Computed values

compound & symmetry & theory & remark & result \\
\hline
Ba$_3$GeSe$_4$ & P4/mmm & LDA & doubtful: it includes the strain energy of another functional's geometry & formation energy per atom -1.47 eV per atom \\
Cd$_4$S$_2$SeTe & Cm & SevenNet-0 (machine-learned potential) & - & volume per atom 29.5 Å^3/atom \\